Computed values

kesterite Cu2BeSnSe4(112) slab; r2SCAN (remark: may be polar); surface energy 0.46 J m⁻²